Computed values

ThPb (I41/amd) by r²SCAN+rVV10 => magnetic moment 0.00 μ_B/atom
KCuZrTe3 (No. 63) by HSE06+D3 => magnetic moment 0.00 μ_B/atom